First-principles data

Compound	System	Theory	Remark	Dissociation energy (T = 0 K) [eV]
gas-phase dissociation AlMeCl⁺ → AlMe + Cl⁺	-	ωB97M-V//ωB97X-D3(BJ)	not checked against measurements	9.67
the gas-phase dissociation InEtCl⁻ → InCl + C2H5⁻	-	ωB97M-V//ωB97X-D3(BJ)	not checked against measurements	2.74
the gas-phase dissociation GaMe2(NEt2)⁻ → GaMe(NEt2) + CH3⁻	-	ωB97M-V//ωB97X-D3(BJ)	not checked against measurements; the ion is at best metastable	3.00
dissociation of Sn(OH)⁺ into Sn⁺ and OH in the gas phase	-	ωB97M-V//ωB97X-D3(BJ)	not checked against measurements	4.07
gas-phase dissociation InMe2Br⁻ → InMeBr + CH3⁻	-	ωB97M-V//ωB97X-D3(BJ)	not checked against measurements	3.51
gas-phase dissociation EtCpH⁺ → C6H7 (SMILES [CH2]C1=CC=CC1) + CH3⁺	parent molecule: 1-ethylcyclopentadiene	ωB97M-V//ωB97X-D3(BJ)	not checked against measurements	4.92
gas-phase dissociation GaMe(NHMe)⁺ → Ga(NHMe)⁺ + CH3	-	ωB97M-V//ωB97X-D3(BJ)	not checked against measurements	2.76
the gas-phase dissociation LiI⁺ → Li + I⁺	-	ωB97M-V//ωB97X-D3(BJ)	not checked against measurements	5.65